Computed values

compound; symmetry; functional; μ_0M [T]; DOS spin polarization at E_F [%]
cubic CrMo; Pm3̄m; DFT-r2SCAN; 0.091; -12
monoclinic Al₃ZnLa₃; C2/m; DFT-r2SCAN; 0.025; 23